First-principles data

Calculations on a Zn atom (bonded to 4 O; 3.56 Å from the defect) at interstitial H (charge +1; as a hydroxyl; nearest metals In at 2.6 Å, Zn at 2.6 Å, Ga at 2.7 Å, In at 2.8 Å and Zn at 2.8 Å) in low-density amorphous structure of InGaZnO4 at 5.24 grams per cubic centimetre with r²SCAN (remark: such values missed their lab check; a learned potential made the glass) yield a ⁶⁷Zn quadrupolar coupling constant C_Q of 26.6 MHz and a η_Q of 0.54.

With HSE06 on r2SCAN geometries, we obtain for a Zn atom (bonded to 4 O; 2.98 Å from the defect) at an O vacancy holding one H (charge +1; as H on metal; the missing O was bonded to 4 Zn; nearest metals Zn at 1.8 Å, Zn at 2.0 Å, Zn at 2.5 Å, Zn at 3.0 Å and Ga at 3.0 Å) in a-Ga-Zn-O (cation ratio Ga:Zn = 1:2) (remark: such values missed their lab check; a learned potential made the glass) a ⁶⁷Zn quadrupolar coupling constant C_Q of 23.0 MHz.

Calculations on a Zn atom (bonded to 4 O; 2.01 Å from the defect) at an O vacancy (charge +2; the missing O was bonded to 1 In and 3 Zn; nearest metals Zn at 2.0 Å, Zn at 2.2 Å, Zn at 2.5 Å, In at 2.6 Å and Zn at 3.4 Å) in a-In-Zn-O (cation ratio In:Zn = 1:1) with LAK on r2SCAN geometries (remark: such values missed their lab check; a learned potential made the glass) yield a ⁶⁷Zn quadrupolar coupling constant C_Q of -21.2 MHz.

With r²SCAN, we obtain for a Zn atom (bonded to 4 O; 2.39 Å from the defect) at interstitial H (charge +1; as a hydroxyl; nearest metals Zn at 2.4 Å, Zn at 2.4 Å, In at 2.5 Å, Zn at 2.8 Å and In at 2.9 Å) in amorphous In-Ga-Zn-O (In:Ga:Zn = 5:1:6) (remark: such values missed their lab check; a learned potential made the glass) a ⁶⁷Zn quadrupolar coupling constant C_Q of 13.8 MHz and a η_Q of 0.54.